Computed values

We ran r2SCAN on monoclinic Pt$_2$AgAu intermetallic in P2/m, No. 10 ((001) plane strained biaxially by +2%) (remark: without LO-TO splitting) and found that its highest Γ-point phonon frequency is 184 cm⁻¹.